Relaxed structures from a DFT study of Cr on Si's site at the Lomer edge dislocation in Si (Fd-3m)

They can include metastable forms and reference structures, such as a clean host or a free molecule. Learned potentials proposed many of the starting structures, and made any amorphous part.

The defect in the dipole's cell (CrSi559, net moment 2 μB), relaxed in r2SCAN:
560
Lattice="19.118 -19.3038 -1.9265 19.1181 19.3038 1.9234 0 0 15.3992" pbc="T T T"
Si 31.946 -0.476 -0.051
Si 19.197 -17.247 -0.005
Si 21.215 -15.866 -0.004
Si 17.389 -15.838 -0.007
Si 15.887 -11.68 -0.009
Si 19.626 -11.736 -0.005
Si 23.468 -11.728 -0.005
Si 12.111 -11.561 -0.002
Si 25.448 -10.361 -0.006
Si 14.037 -10.302 -0.008
Si 17.778 -10.32 -0.005
Si 21.55 -10.34 -0.005
Si 8.271 -6.483 0.006
Si 12.11 -6.484 0.004
Si 15.815 -6.325 -0.007
Si 19.527 -6.192 -0.002
Si 23.396 -6.155 -0.006
Si 27.349 -6.019 -0.009
Si 31.269 -6.018 -0.01
Si 10.191 -5.248 0.005
Si 6.49 -5.032 0.006
Si 13.891 -5.032 0.003
Si 17.567 -4.825 -0.005
Si 21.39 -4.802 -0.002
Si 25.287 -4.723 -0.009
Si 33.329 -4.719 -0.016
Si 29.309 -4.55 -0.013
Si 8.999 -1.253 0.007
Si 11.382 -1.252 0.007
Si 5.409 -0.773 0.005
Si 14.971 -0.77 0.003
Si 1.541 -0.716 0.002
Si 18.841 -0.711 0.002
Si 22.713 -0.665 0.001
Si 35.896 -0.654 -0.013
Si 26.673 -0.478 -0.041
Si 29.294 4.04 1.805
Si 18.851 -18.592 1.919
Si 17.579 -14.482 1.919
Si 21.395 -14.494 1.921
Si 19.532 -13.105 1.92
Si 23.396 -13.132 1.92
Si 15.825 -12.99 1.917
Si 10.189 -9.015 1.938
Si 14.043 -9.019 1.921
Si 17.778 -8.985 1.921
Si 21.551 -8.948 1.92
Si 25.449 -8.923 1.919
Si 29.31 -8.915 1.918
Si 8.259 -7.752 1.936
Si 12.121 -7.753 1.934
Si 15.885 -7.629 1.924
Si 19.623 -7.561 1.921
Si 23.469 -7.558 1.919
Si 27.374 -7.468 1.916
Si 10.191 -4.007 1.934
Si 6.583 -3.736 1.935
Si 13.799 -3.735 1.932
Si 17.379 -3.47 1.924
Si 21.211 -3.432 1.923
Si 25.17 -3.31 1.905
Si 33.45 -3.308 1.898
Si 29.307 -3.078 1.906
Si 8.503 -2.489 1.932
Si 11.878 -2.489 1.932
Si 4.988 -2.108 1.931
Si 15.393 -2.106 1.928
Si 19.188 -2.058 1.925
Si 23.049 -2.014 1.923
Si 35.565 -2.006 1.913
Si 27.064 -1.843 1.894
Si 31.552 -1.845 1.888
Si 7.937 1.893 1.926
Si 12.445 1.894 1.926
Si 3.937 2.02 1.925
Si 16.445 2.022 1.926
Si 20.301 2.057 1.926
Si 24.098 2.11 1.927
Si 34.514 2.115 1.911
Si 27.616 2.517 1.898
Si 30.983 2.528 1.898
Si 10.191 3.112 1.925
Si 6.043 3.343 1.924
Si 14.338 3.344 1.926
Si 18.284 3.439 1.926
Si 22.109 3.465 1.93
Si 25.685 3.743 1.925
Si 32.921 3.742 1.902
Si 8.256 7.49 1.922
Si 12.128 7.49 1.923
Si 16.032 7.576 1.925
Si 19.874 7.567 1.928
Si 23.607 7.626 1.934
Si 10.192 8.936 1.921
Si 14.053 8.943 1.922
Si 17.95 8.962 1.925
Si 21.719 8.988 1.931
Si 25.46 8.999 1.939
Si 29.304 9.012 1.937
Si 23.686 12.978 1.934
Si 19.973 13.111 1.927
Si 16.104 13.152 1.918
Si 18.11 14.504 1.922
Si 21.933 14.477 1.929
Si 27.384 7.735 1.962
Si 19.201 -17.249 3.844
Si 21.217 -15.866 3.846
Si 17.392 -15.84 3.842
Si 15.89 -11.681 3.844
Si 19.628 -11.737 3.845
Si 23.47 -11.728 3.845
Si 12.117 -11.56 3.847
Si 25.449 -10.36 3.844
Si 14.042 -10.301 3.849
Si 17.78 -10.32 3.846
Si 21.552 -10.341 3.845
Si 19.528 -6.192 3.845
Si 23.402 -6.147 3.841
Si 27.35 -6.015 3.839
Si 31.27 -6.016 3.838
Si 21.391 -4.801 3.846
Si 25.295 -4.71 3.836
Si 33.327 -4.713 3.83
Si 29.31 -4.546 3.835
Si 1.541 -0.711 3.849
Si 18.842 -0.711 3.849
Si 22.718 -0.659 3.848
Si 35.899 -0.655 3.839
Si 26.661 -0.519 3.835
Si 31.955 -0.519 3.826
Si 20.65 0.712 3.85
Si 24.523 0.779 3.849
Si 34.093 0.781 3.836
Si 28.113 1.274 3.821
Si 30.491 1.265 3.805
Si 10.192 4.575 3.849
Si 6.17 4.743 3.848
Si 33.013 5.033 3.838
Si 29.308 5.231 3.797
Si 8.231 6.041 3.848
Si 12.153 6.041 3.848
Si 31.222 6.472 3.844
Si 14.054 10.381 3.846
Si 17.951 10.355 3.85
Si 16.033 11.747 3.844
Si 12.128 11.836 3.843
Si 18.287 15.876 3.846
Si 8.272 -6.492 3.87
Si 12.109 -6.492 3.869
Si 15.815 -6.326 3.857
Si 10.19 -5.253 3.862
Si 6.493 -5.037 3.863
Si 13.889 -5.036 3.859
Si 17.567 -4.826 3.852
Si 9.001 -1.251 3.854
Si 11.382 -1.251 3.855
Si 5.411 -0.771 3.853
Si 14.972 -0.769 3.851
Si 7.545 0.541 3.852
Si 12.837 0.542 3.851
Si 3.605 0.666 3.85
Si 16.778 0.667 3.851
Si 14.214 4.743 3.85
Si 18.107 4.811 3.852
Si 21.923 4.821 3.855
Si 25.602 5.031 3.859
Si 16.105 6.172 3.85
Si 19.971 6.2 3.853
Si 23.674 6.316 3.859
Si 27.395 6.468 3.888
Si 21.722 10.32 3.858
Si 25.464 10.275 3.873
Si 19.878 11.744 3.853
Si 23.621 11.667 3.864
Si 22.124 15.826 3.86
Si 20.315 17.241 3.852
Si 31 2.496 5.724
Si 18.85 -18.593 5.769
Si 17.58 -14.484 5.767
Si 21.396 -14.495 5.771
Si 19.533 -13.105 5.77
Si 23.397 -13.132 5.77
Si 15.825 -12.997 5.767
Si 10.189 -9.052 5.809
Si 14.032 -9.045 5.794
Si 17.784 -8.978 5.767
Si 21.554 -8.946 5.767
Si 25.45 -8.922 5.768
Si 29.312 -8.914 5.767
Si 8.268 -7.773 5.796
Si 12.115 -7.773 5.795
Si 15.876 -7.644 5.784
Si 19.627 -7.556 5.769
Si 23.472 -7.555 5.766
Si 27.376 -7.467 5.765
Si 10.191 -3.999 5.782
Si 6.583 -3.73 5.783
Si 13.801 -3.728 5.78
Si 17.384 -3.463 5.774
Si 21.213 -3.431 5.771
Si 25.166 -3.318 5.769
Si 33.456 -3.322 5.761
Si 29.307 -3.088 5.763
Si 8.503 -2.483 5.78
Si 11.88 -2.484 5.78
Si 4.987 -2.104 5.779
Si 15.396 -2.102 5.777
Si 19.192 -2.053 5.774
Si 23.052 -2.011 5.772
Si 35.566 -2.008 5.765
Si 27.059 -1.859 5.768
Si 31.56 -1.872 5.754
Si 7.938 1.893 5.776
Si 12.446 1.894 5.776
Si 3.939 2.021 5.774
Si 16.447 2.022 5.776
Si 20.304 2.057 5.776
Si 24.103 2.108 5.778
Si 34.519 2.111 5.763
Si 27.626 2.501 5.755
Si 10.192 3.112 5.774
Si 6.045 3.344 5.774
Si 14.34 3.344 5.775
Si 18.287 3.439 5.776
Si 22.114 3.464 5.779
Si 25.697 3.734 5.784
Si 32.924 3.734 5.767
Si 29.318 4.011 5.762
Si 8.257 7.491 5.772
Si 12.129 7.491 5.772
Si 16.034 7.576 5.775
Si 19.877 7.567 5.779
Si 23.614 7.622 5.788
Si 27.395 7.719 5.831
Si 10.193 8.937 5.77
Si 14.055 8.944 5.772
Si 17.953 8.963 5.775
Si 21.725 8.984 5.783
Si 25.473 8.988 5.804
Si 29.307 9.007 5.786
Si 23.699 12.956 5.806
Si 19.975 13.111 5.778
Si 16.103 13.155 5.766
Si 18.111 14.505 5.771
Si 21.944 14.462 5.789
Si 30.482 1.246 7.628
Si 19.185 -17.248 7.694
Si 21.21 -15.865 7.696
Si 17.373 -15.839 7.69
Si 15.905 -11.663 7.675
Si 19.633 -11.737 7.694
Si 23.472 -11.728 7.694
Si 25.451 -10.36 7.693
Si 14.02 -10.339 7.725
Si 17.794 -10.308 7.691
Si 21.556 -10.339 7.693
Si 8.274 -6.485 7.712
Si 12.11 -6.483 7.709
Si 15.82 -6.317 7.7
Si 19.528 -6.191 7.696
Si 23.397 -6.155 7.693
Si 27.349 -6.02 7.691
Si 31.271 -6.019 7.691
Si 10.191 -5.245 7.707
Si 6.492 -5.033 7.708
Si 13.891 -5.031 7.705
Si 17.571 -4.82 7.698
Si 21.391 -4.801 7.696
Si 25.288 -4.723 7.691
Si 33.33 -4.72 7.689
Si 29.31 -4.553 7.689
Si 9.001 -1.249 7.704
Si 11.383 -1.249 7.704
Si 5.41 -0.769 7.703
Si 14.973 -0.767 7.701
Si 1.541 -0.712 7.699
Si 18.844 -0.709 7.7
Si 22.718 -0.661 7.698
Si 35.899 -0.657 7.692
Si 26.666 -0.505 7.699
Si 31.961 -0.526 7.686
Si 7.545 0.542 7.701
Si 12.838 0.543 7.701
Si 3.604 0.666 7.7
Si 16.779 0.668 7.7
Si 20.653 0.713 7.7
Si 24.523 0.776 7.701
Si 34.091 0.778 7.687
Si 28.106 1.307 7.708
Si 10.193 4.576 7.699
Si 6.17 4.743 7.698
Si 14.216 4.743 7.7
Si 18.111 4.81 7.702
Si 21.932 4.819 7.706
Si 25.62 5.026 7.718
Si 32.999 5.04 7.696
Si 8.232 6.041 7.697
Si 12.155 6.041 7.698
Si 16.109 6.172 7.7
Si 19.977 6.197 7.703
Si 23.688 6.308 7.71
Si 31.217 6.483 7.699
Si 21.729 10.318 7.708
Si 14.056 10.382 7.695
Si 17.955 10.356 7.699
Si 23.655 11.625 7.736
Si 16.035 11.749 7.694
Si 19.883 11.744 7.702
Si 12.13 11.837 7.692
Si 22.119 15.837 7.703
Si 18.288 15.876 7.696
Si 20.311 17.248 7.697
Si 12.108 -11.639 7.759
Si 29.349 5.18 7.758
Si 27.437 6.436 7.761
Si 25.505 10.209 7.771
Si 30.898 2.53 9.519
Si 18.846 -18.592 9.62
Si 17.61 -14.497 9.618
Si 21.407 -14.496 9.621
Si 19.551 -13.104 9.62
Si 23.404 -13.132 9.62
Si 15.921 -12.945 9.613
Si 10.193 -9.035 9.639
Si 14.043 -9.021 9.622
Si 17.783 -8.979 9.621
Si 21.552 -8.949 9.619
Si 25.449 -8.924 9.619
Si 29.311 -8.916 9.618
Si 8.266 -7.763 9.634
Si 12.118 -7.76 9.632
Si 15.886 -7.63 9.624
Si 19.627 -7.557 9.621
Si 23.47 -7.559 9.618
Si 27.375 -7.47 9.617
Si 10.191 -3.998 9.631
Si 6.582 -3.729 9.631
Si 13.801 -3.727 9.628
Si 17.383 -3.463 9.623
Si 21.211 -3.432 9.621
Si 25.162 -3.324 9.617
Si 33.454 -3.32 9.616
Si 29.306 -3.089 9.614
Si 8.503 -2.482 9.629
Si 11.879 -2.482 9.63
Si 4.986 -2.104 9.628
Si 15.396 -2.102 9.626
Si 19.191 -2.054 9.624
Si 23.05 -2.014 9.622
Si 35.565 -2.011 9.616
Si 27.055 -1.869 9.615
Si 31.556 -1.866 9.614
Si 7.936 1.894 9.626
Si 12.447 1.895 9.626
Si 3.933 2.021 9.624
Si 16.449 2.022 9.626
Si 20.311 2.058 9.626
Si 24.115 2.104 9.628
Si 34.486 2.112 9.617
Si 27.694 2.582 9.642
Si 10.192 3.113 9.624
Si 6.042 3.344 9.624
Si 14.341 3.344 9.625
Si 18.291 3.439 9.626
Si 22.124 3.462 9.629
Si 25.709 3.73 9.645
Si 32.892 3.744 9.627
Si 8.259 7.491 9.621
Si 12.131 7.491 9.622
Si 16.039 7.576 9.624
Si 19.888 7.564 9.629
Si 23.628 7.619 9.636
Si 10.195 8.937 9.62
Si 14.058 8.944 9.621
Si 17.96 8.961 9.624
Si 21.737 8.983 9.63
Si 23.686 12.979 9.632
Si 19.973 13.112 9.626
Si 16.105 13.151 9.62
Si 18.11 14.505 9.621
Si 21.933 14.478 9.626
Si 25.562 8.878 9.704
Si 29.317 8.956 9.659
Si 27.497 7.54 9.801
Si 29.31 4.206 9.872
Si 19.182 -17.249 11.547
Si 21.207 -15.866 11.546
Si 17.368 -15.838 11.547
Si 19.627 -11.737 11.545
Si 23.469 -11.728 11.545
Si 12.086 -11.629 11.498
Si 25.448 -10.361 11.544
Si 14.005 -10.334 11.52
Si 17.785 -10.31 11.548
Si 21.551 -10.34 11.545
Si 15.819 -6.317 11.549
Si 19.528 -6.191 11.546
Si 23.396 -6.156 11.543
Si 27.348 -6.021 11.541
Si 31.27 -6.02 11.541
Si 17.571 -4.82 11.548
Si 21.391 -4.801 11.546
Si 25.287 -4.724 11.542
Si 33.33 -4.723 11.539
Si 29.309 -4.554 11.538
Si 1.538 -0.711 11.549
Si 18.843 -0.709 11.55
Si 22.716 -0.663 11.547
Si 35.898 -0.657 11.54
Si 26.659 -0.519 11.54
Si 31.955 -0.488 11.527
Si 3.602 0.666 11.55
Si 34.089 0.778 11.536
Si 28.089 1.288 11.538
Si 30.461 1.288 11.5
Si 10.194 4.576 11.549
Si 6.174 4.742 11.549
Si 14.218 4.743 11.55
Si 33.117 5.121 11.533
Si 8.234 6.041 11.547
Si 12.156 6.041 11.547
Si 16.11 6.171 11.549
Si 14.055 10.38 11.546
Si 17.953 10.354 11.549
Si 16.034 11.745 11.545
Si 19.879 11.744 11.55
Si 12.129 11.834 11.543
Si 18.288 15.875 11.547
Si 20.311 17.248 11.548
Si 15.89 -11.664 11.555
Si 8.273 -6.483 11.556
Si 12.111 -6.482 11.555
Si 10.191 -5.245 11.555
Si 6.491 -5.032 11.555
Si 13.892 -5.03 11.553
Si 9 -1.249 11.554
Si 11.382 -1.248 11.555
Si 5.408 -0.769 11.553
Si 14.972 -0.767 11.551
Si 7.543 0.542 11.551
Si 12.837 0.543 11.551
Si 16.779 0.668 11.55
Si 20.652 0.712 11.55
Si 24.522 0.77 11.55
Cr 31.005 3.912 11.561
Si 18.113 4.81 11.551
Si 21.938 4.814 11.557
Si 25.606 5.029 11.574
Si 19.982 6.194 11.553
Si 23.683 6.318 11.56
Si 31.096 6.289 11.552
Si 21.723 10.32 11.553
Si 25.47 10.263 11.556
Si 23.626 11.66 11.551
Si 22.119 15.836 11.552
Si 27.611 6.157 11.757
Si 29.124 4.499 12.893
Si 31.554 -1.856 13.446
Si 27.704 2.665 13.382
Si 32.894 3.761 13.442
Si 18.849 -18.595 13.472
Si 17.572 -14.481 13.468
Si 21.392 -14.494 13.47
Si 19.528 -13.104 13.469
Si 23.394 -13.132 13.47
Si 15.815 -12.994 13.465
Si 10.19 -9.031 13.474
Si 14.029 -9.041 13.451
Si 17.781 -8.979 13.473
Si 21.551 -8.949 13.47
Si 25.448 -8.924 13.469
Si 29.31 -8.916 13.468
Si 8.263 -7.76 13.48
Si 12.117 -7.761 13.477
Si 15.874 -7.643 13.464
Si 19.625 -7.557 13.472
Si 23.468 -7.559 13.469
Si 27.374 -7.47 13.467
Si 10.191 -3.999 13.48
Si 6.581 -3.73 13.48
Si 13.801 -3.728 13.478
Si 17.383 -3.463 13.473
Si 21.211 -3.432 13.472
Si 25.16 -3.324 13.466
Si 33.452 -3.315 13.458
Si 29.305 -3.086 13.46
Si 8.502 -2.484 13.479
Si 11.879 -2.483 13.479
Si 4.986 -2.104 13.478
Si 15.395 -2.102 13.476
Si 19.19 -2.053 13.474
Si 23.049 -2.013 13.472
Si 35.566 -2.011 13.464
Si 27.053 -1.868 13.46
Si 7.935 1.893 13.477
Si 12.445 1.893 13.476
Si 3.931 2.02 13.475
Si 16.446 2.021 13.476
Si 20.306 2.056 13.476
Si 24.098 2.086 13.483
Si 34.478 2.117 13.454
Si 30.853 2.599 13.455
Si 10.191 3.112 13.474
Si 6.04 3.343 13.474
Si 14.339 3.343 13.475
Si 18.287 3.438 13.476
Si 22.118 3.46 13.482
Si 25.672 3.723 13.48
Si 8.256 7.49 13.472
Si 12.128 7.49 13.472
Si 16.033 7.575 13.474
Si 19.874 7.565 13.476
Si 23.603 7.627 13.483
Si 27.373 7.697 13.482
Si 10.192 8.936 13.47
Si 14.054 8.943 13.471
Si 17.951 8.961 13.474
Si 21.716 8.988 13.48
Si 25.464 8.985 13.477
Si 29.296 8.979 13.48
Si 23.688 12.976 13.477
Si 16.105 13.149 13.47
Si 19.974 13.11 13.475
Si 18.111 14.503 13.471
Si 21.935 14.476 13.475
Si 29.303 5.205 15.182
Si 28.088 1.367 15.316
Si 7.545 0.539 15.402
Si 12.836 0.541 15.402
Si 3.604 0.664 15.401
Si 16.777 0.666 15.401
Si 20.649 0.712 15.401
Si 24.516 0.771 15.404
Si 34.092 0.788 15.382
Si 30.456 1.319 15.368
Si 10.191 4.575 15.399
Si 6.168 4.743 15.398
Si 14.214 4.743 15.4
Si 18.106 4.81 15.401
Si 21.924 4.82 15.404
Si 25.605 5.04 15.4
Si 32.984 5.051 15.378
Si 8.23 6.041 15.397
Si 12.152 6.041 15.398
Si 16.105 6.172 15.399
Si 19.971 6.198 15.402
Si 23.673 6.316 15.408
Si 27.406 6.473 15.431
Si 31.188 6.48 15.39
Si 21.721 10.322 15.405
Si 25.466 10.271 15.405
Si 14.054 10.38 15.396
Si 17.951 10.353 15.399
Si 16.033 11.744 15.395
Si 19.877 11.745 15.401
Si 23.622 11.665 15.405
Si 12.127 11.834 15.393
Si 22.119 15.835 15.401
Si 18.288 15.874 15.395
Si 20.311 17.246 15.397
